Simulation summary

Compound, System, Method, Remark, E − E_rutile [meV per formula unit]
anatase TiO₂ co-doped with 2 In and 1 W on Ti sites per 16 formula units, "lowest arrangement found, stress-free", GGA-PBEsol, the same calculation in r2SCAN+rVV10 missed its lab check; the rutile cell can't hold a distortion that may lower it; these methods wrongly put other TiO2 phases below rutile, -26.4
"anatase TiO₂:In,Li (1 In replacing Ti, 1 interstitial Li, 16-formula-unit cell)", "lowest arrangement found, stress-free", DFT-LDA, the same calculation in r2SCAN+rVV10 missed its lab check; the rutile cell can't hold a distortion that may lower it; these methods wrongly put other TiO2 phases below rutile, -31.2
"(La, V) co-doped TiO₂ in the α-PbO₂ structure (1 La and 1 V on Ti sites per 16 f.u.)", "lowest arrangement found, stress-free", r2SCAN+rVV10, this method missed its lab check; the rutile cell is partly reconstructed; the rutile cell can't hold a distortion that may lower it; the α-PbO2-type cell is partly reconstructed; these methods wrongly put other TiO2 phases below rutile; the α-PbO2-type cell's phonons weren't tested, -52.9
"anatase TiO₂:Nd,H (1 Nd replacing Ti, 1 interstitial H, 16-formula-unit cell)", "lowest arrangement found, stress-free", r2SCAN+rVV10, this method missed its lab check; the rutile cell is partly reconstructed; the rutile cell can't hold a distortion that may lower it; these methods wrongly put other TiO2 phases below rutile, 5.3
"(Sc, W) co-doped TiO₂ in the α-PbO₂ structure (2 Sc and 1 W on Ti sites per 16 f.u.)", "lowest arrangement found, stress-free", GGA-PBEsol, the same calculation in r2SCAN+rVV10 missed its lab check; the rutile cell can't hold a distortion that may lower it; these methods wrongly put other TiO2 phases below rutile; the α-PbO2-type cell's phonons weren't tested, -27.5
α-PbO₂-structured TiO₂ with 1 Ti replaced by Gd and 1 O replaced by F in a cell of 16 formula units, "lowest arrangement found, stress-free", HSE06 on r2SCAN+rVV10 geometries, the same calculation in r2SCAN+rVV10 missed its lab check; the rutile cell can't hold a distortion that may lower it; the α-PbO2-type cell is partly reconstructed; the frozen 4f shell biases this method; these methods wrongly put other TiO2 phases below rutile; the α-PbO2-type cell's phonons weren't tested, -23.7
Nd-substituted anatase TiO₂ with 2 Nd on the Ti sublattice and 1 vacancy on the O sublattice per 16 f.u., "lowest arrangement found, stress-free", DFT-LDA, the same calculation in r2SCAN+rVV10 missed its lab check; the rutile cell is partly reconstructed; the rutile cell can't hold a distortion that may lower it; the anatase cell is partly reconstructed; these methods wrongly put other TiO2 phases below rutile, -50.2
α-PbO₂-structured TiO₂ with 1 Ti replaced by P and 1 O replaced by N in a cell of 16 formula units, "lowest arrangement found, stress-free", HSE06 on r2SCAN+rVV10 geometries, the same calculation in r2SCAN+rVV10 missed its lab check; the rutile cell is partly reconstructed; the rutile cell can't hold a distortion that may lower it; these methods wrongly put other TiO2 phases below rutile; the α-PbO2-type cell's phonons weren't tested, 32.9
anatase TiO2 with 3 Sb for Ti and 1 Li for Ti in 16 formula units, "lowest arrangement found, stress-free", r2SCAN+rVV10, this method missed its lab check; the rutile cell can't hold a distortion that may lower it; these methods wrongly put other TiO2 phases below rutile, 78.2